Computed values

nickel tungstate (NiWO₄) [#13], 90-degree spiral spin configuration
functional: r2SCAN meta-GGA
magnetic moment: 0.00 Bohr magnetons per atom

Co₂Mg₃Y₄ [#10], +0.75% uniaxial deformation along [100]
functional: DFT (PBEsol)
average DOS within approximately ±0.2 eV of the Fermi level: 0.888 states/eV per atom
ΔE vs. the undeformed cell: 0.063 meV/atom
uniaxial normal stress (compression negative): 0.210 GPa